RuCu₃ (I4/mmm) | PBEsol | lowest ω_opt(Γ) (< 0 if imaginary): 158.1 cm^-1 | phonon-limited basal-plane resistivity at room temperature: 27.08 μΩ cm | phonon-limited electrical resistivity ρc at room temperature: 20.79 μΩ cm | electron-phonon coupling parameter: 0.188 | electron mean free path at room temperature: 5.428 nm
Hg3S2Se (Cmc21) | r2SCAN | heat of formation: -0.23 eV per atom